First-principles data

OH-terminated α-cristobalite SiO2(101) with 4.9 single Si-OH groups per nm², band of the O-H stretch of OH bonded to Hf and Si (one mode per cell) at the reacting site before the step Hf-O-H* + SiH(NMe2)3 → Hf-O-SiH(NMe2)2* + HNMe2 (earlier: HfCl4 binds at O-H and loses Cl as HCl, then H2O replaces the grafted group's Cl with OH, releasing HCl (three times)), 1.6 nm² supercell by rev-vdW-DF2 (remark: not checked against measurements) -> infrared intensity (per cell, field normal to the surface) 14 km/mol
a-InGaZnO4 surface at a coverage of 6.9 OH/nm², band of the bend of OH bonded to Ga and In (the 3rd highest in wavenumber of 3 such; one mode per cell) at the reacting site after the step O-H* + O-SiH2(NEt2)* → (O)2SiH2* + HNEt2 (earlier: SiH2(NEt2)2 binds at O-H and loses NEt2 as HNEt2), 1.2 nm² supercell by GGA-PBEsol (remark: not checked against measurements; one small patch, and a learned potential made the glass; the product may have lower forms; rough, from few k-points) -> infrared intensity (per cell, summed over both in-plane directions) 48 km/mol
H-passivated Si(100)-2×1 surface made up of H–Si–Si–H dimers, band of the bend of SiH bonded to three Si (6 modes per cell) at the reacting site before the step Si-H* + Hf(NEtMe)4 → Si-Hf(NEtMe)3* + HNEtMe, 1.2 nm² supercell by GGA-PBEsol (remark: not checked against measurements) -> infrared intensity (per cell, field normal to the surface) 0.4 km/mol